Simulation summary

HSE06 with spin–orbit coupling run on CdxMg1−xS (x = 0.3125)/In0.0625Al0.75Ga0.1875As0.8125P0.1875 heterojunction on Ge(110) (remark: this method failed a lab check: barrier for electrons) finished: conduction band lineup (second layer measured from the first layer) = 0.242 eV
HSE06 with spin–orbit coupling run on ZnxCd1−xS (x = 0.0625)/InxGa1−xP (x = 0.9375) heterojunction on InP(110) (remark: this method failed a lab check: barrier for electrons) finished: conduction band lineup (second layer measured from the first layer) = 0.179 eV
HSE06 with spin–orbit coupling run on CdxMg1−xTe (x = 0.625)/CdTe heterojunction on CdTe(001) finished: conduction band lineup (second layer measured from the first layer) = -0.338 eV, valence band lineup (first layer measured from the second layer) = -0.227 eV, calculated band gap of the first layer = 1.83 eV, calculated band gap of the second layer = 1.27 eV
HSE06 with spin–orbit coupling run on Si1−xGex (x = 0.25)/Si0.875Ge0.09375Sn0.03125 heterojunction on Si0.34375Ge0.65625(001) finished: conduction band lineup (second layer measured from the first layer) = -0.0443 eV, valence band lineup (first layer measured from the second layer) = 0.0425 eV, calculated band gap of the first layer = 0.768 eV, calculated band gap of the second layer = 0.766 eV
a dielectric-dependent hybrid with spin–orbit coupling run on BaHf0.5Ti0.5O3/BaHf0.5Sn0.5O3 on Ba0.5Pb0.5Hf0.5Ti0.5O3(001) (remark: this method failed a lab check: barrier for electrons) finished: conduction band lineup (second layer measured from the first layer) = 2.15 eV
HSE06 with spin–orbit coupling run on Si1−xGex (x = 0.03125)/Si1−xGex (x = 0.5) heterojunction on Si(001) finished: conduction band lineup (second layer measured from the first layer) = 0.172 eV, valence band lineup (first layer measured from the second layer) = -0.488 eV, calculated band gap of the first layer = 1.10 eV, calculated band gap of the second layer = 0.781 eV
HSE06 with spin–orbit coupling run on ZnSe0.25Te0.75/MgS0.5Se0.25Te0.25 on ZnSe0.25Te0.75(001) finished: conduction band lineup (second layer measured from the first layer) = 0.115 eV, valence band lineup (first layer measured from the second layer) = 1.09 eV, calculated band gap of the first layer = 1.87 eV, calculated band gap of the second layer = 3.07 eV
a dielectric-dependent hybrid with spin–orbit coupling run on β-Al1.25In0.25Ga0.5O3/β-Al0.5Ga1.5O3 on β-Al0.5Ga1.5O3(010) finished: conduction band lineup (second layer measured from the first layer) = -0.252 eV, calculated band gap of the first layer = 6.02 eV, calculated band gap of the second layer = 5.58 eV
HSE06 with spin–orbit coupling run on In0.3125Al0.6875As0.0625P0.9375/In0.5Ga0.5As0.1875P0.8125 on AlAs0.75P0.25(001) finished: conduction band lineup (second layer measured from the first layer) = 0.0447 eV, valence band lineup (first layer measured from the second layer) = -0.471 eV, calculated band gap of the first layer = 2.14 eV, calculated band gap of the second layer = 1.71 eV
a dielectric-dependent hybrid with spin–orbit coupling run on LaScO3/SrZrO3 heterojunction on LaScO3(001) (remark: this method failed a lab check: barrier for electrons) finished: conduction band lineup (second layer measured from the first layer) = -0.803 eV
HSE06 with spin–orbit coupling run on Ge/Si0.25Ge0.6875Sn0.0625 heterojunction on Ge(001) finished: conduction band lineup (second layer measured from the first layer) = 0.0253 eV, valence band lineup (first layer measured from the second layer) = 0.0898 eV, calculated band gap of the first layer = 0.716 eV, calculated band gap of the second layer = 0.831 eV
HSE06 with spin–orbit coupling run on In0.1875Al0.125Ga0.6875As/GaAs on GaAs(001) finished: conduction band lineup (second layer measured from the first layer) = 0.0557 eV, valence band lineup (first layer measured from the second layer) = 0.0192 eV, calculated band gap of the first layer = 1.23 eV, calculated band gap of the second layer = 1.30 eV
HSE06 with spin–orbit coupling run on GaAs1−xSbx (x = 0.125)/AlxGa1−xAs (x = 0.25) heterojunction on GaAs(001) finished: conduction band lineup (second layer measured from the first layer) = 0.205 eV, valence band lineup (first layer measured from the second layer) = 0.362 eV, calculated band gap of the first layer = 1.06 eV, calculated band gap of the second layer = 1.62 eV
HSE06 with spin–orbit coupling run on AlAs/Al0.5625Ga0.4375As0.5625P0.4375 heterojunction on AlAs0.8125P0.1875(001) finished: conduction band lineup (second layer measured from the first layer) = 0.0597 eV, valence band lineup (first layer measured from the second layer) = -0.0833 eV, calculated band gap of the first layer = 1.94 eV, calculated band gap of the second layer = 1.91 eV
HSE06 with spin–orbit coupling run on Ge/Al0.75Ga0.25As0.375P0.5Sb0.125 heterojunction on GaAs(110) (remark: this method failed a lab check: barrier for electrons) finished: conduction band lineup (second layer measured from the first layer) = 0.0339 eV
HSE06 with spin–orbit coupling run on GaAs/Al0.25Ga0.75As0.25P0.75 heterojunction on GaAs(001) finished: conduction band lineup (second layer measured from the first layer) = 0.0795 eV, valence band lineup (first layer measured from the second layer) = 0.352 eV, calculated band gap of the first layer = 1.30 eV, calculated band gap of the second layer = 1.74 eV
HSE06 with spin–orbit coupling run on GaAs1−xPx (x = 0.9375)/Al0.75Ga0.25As0.375P0.625 heterojunction on In0.375Al0.625P(001) finished: conduction band lineup (second layer measured from the first layer) = -0.117 eV, valence band lineup (first layer measured from the second layer) = 0.358 eV, calculated band gap of the first layer = 1.68 eV, calculated band gap of the second layer = 1.93 eV
HSE06 with spin–orbit coupling run on Al0.8125Ga0.1875As0.75Sb0.25/GaAs heterojunction on GaAs(001) finished: conduction band lineup (second layer measured from the first layer) = -0.118 eV, valence band lineup (first layer measured from the second layer) = 0.00331 eV, calculated band gap of the first layer = 1.42 eV, calculated band gap of the second layer = 1.30 eV
HSE06 with spin–orbit coupling run on AlxGa1−xN (x = 0.1875)/In0.1875Al0.5Ga0.3125N heterojunction on Al0.1875Ga0.8125N(10−10) finished: conduction band lineup (second layer measured from the first layer) = -0.193 eV, calculated band gap of the first layer = 3.62 eV, calculated band gap of the second layer = 3.47 eV
a dielectric-dependent hybrid with spin–orbit coupling run on KxNa1−xTaO3 (x = 0.5)/BaxCa1−xTiO3 (x = 0.5) heterojunction on BaTiO3(001) (remark: this method failed a lab check: barrier for electrons) finished: conduction band lineup (second layer measured from the first layer) = -0.196 eV
HSE06 with spin–orbit coupling run on Si0.65625Ge0.21875Sn0.125/Ge heterojunction on Ge(001) finished: conduction band lineup (second layer measured from the first layer) = 0.309 eV, valence band lineup (first layer measured from the second layer) = -0.318 eV, calculated band gap of the first layer = 0.724 eV, calculated band gap of the second layer = 0.716 eV
HSE06 with spin–orbit coupling run on HgxCd1−xS (x = 0.4375)/HgxCd1−xS (x = 0.0625) heterojunction on InP(001) finished: conduction band lineup (second layer measured from the first layer) = 0.436 eV, valence band lineup (first layer measured from the second layer) = 0.258 eV, calculated band gap of the first layer = 1.27 eV, calculated band gap of the second layer = 1.96 eV
HSE06 with spin–orbit coupling run on InAs/AlxGa1−xSb (x = 0.5625) heterojunction on GaSb(001) finished: conduction band lineup (second layer measured from the first layer) = 1.33 eV, valence band lineup (first layer measured from the second layer) = -0.359 eV, calculated band gap of the first layer = 0.263 eV, calculated band gap of the second layer = 1.23 eV
HSE06 with spin–orbit coupling run on AlxGa1−xAs (x = 0.6875)/GaAs1−xSbx (x = 0.1875) heterojunction on Al0.5625Ga0.4375As(001) finished: conduction band lineup (second layer measured from the first layer) = -0.278 eV, valence band lineup (first layer measured from the second layer) = -0.705 eV, calculated band gap of the first layer = 1.97 eV, calculated band gap of the second layer = 0.984 eV